Computed values

Calculations on the etch step H(g) → H (on its neighbour Ge), with the surface's Ge-Ge parted (the first reaction of H• near the Si-Ge back bond of (*Ge)(*Si)SiH2; once the site has reacted with 1 H2) on Si<sub>0.5</sub>Ge<sub>0.5</sub>(100)(2×1) with one H per dimer atom (near the site: one Ge atom starts bonded to Si at 2.39, Ge at 2.43, Ge at 2.44, Ge at 2.45 Å, 1.22 nm² cell) with r2SCAN+rVV10 (remark: one random arrangement of the alloy) yield a r(Ge–H) for the newly formed bond, product of 1.56 Å. With r2SCAN+rVV10, we obtain for the etch step (*Ge)GeBr3 + HF(g) + H2O(g) → *GeH + GeBr3F(g) + H2O(g) (HF breaking the last Ge-Ge back bond, with H2O as the proton's relay) on (111) surface of germanium with every outermost atom terminated by a single hydrogen atom (A<sub>cell</sub> = 1.25 nm²) a length of the new germanium–hydrogen bond in the reaction product of 1.54 Å.